compound & case & functional & remark & segregation energy from a substitutional site in bulk Ag (negative if bound) [eV] \\
\hline
S segregated at the Σ5 (210)[001] symmetric tilt grain boundary in fcc Ag & substituting on the most compressed Ag site, one solute atom per 0.75 nm² & DFT-r2SCAN & this method missed its lab check & -0.42 \\